CdI$_{2}$, nanosheet, 2L, parallel orientation, I eclipsing I | HSE06@PBE | ionization energy: 6.83 eV
CrPCl, nanosheet, bilayer, one layer rotated by 180°, P directly above P | rev-vdW-DF2 | largest spin moment on one atom: 2.359 μB | binding energy of the two layers: 0.281 J/m²
TiWAlC (space group No. 186) | PET-OMAD-S (machine-learned potential) | bulk modulus: 171 GPa
BiSbS3, sheet, two layers, turned 180°, S over S | PET-MAD-S 1.6+D3(BJ) (machine-learned potential) | binding energy of the two layers: 0.169 J/m²
Fe$_{2}$PdPtNi$_{4}$ (space group No. 25), superlattice with 1/1 periodicity | LAK | net magnetic moment: 1.30 μB/atom
InSbTe$_{3}$, nanosheet, bilayer, 180° twist, Te on top of Sb | PBE+D3(BJ) (remark: doubtful) | ionization energy: 4.51 eV
Bi$_{2}$Se$_{2}$Te, nanosheet, bilayer, one layer rotated by 180°, Se directly above Se | DFT (LDA) | calculated smallest direct gap: 0.984 eV
Sb$_{2}$Se$_{2}$Te, nanosheet, bilayer, 180° twist, Se on top of Te | PBE+D3(BJ) (remark: doubtful) | ionization energy: 4.45 eV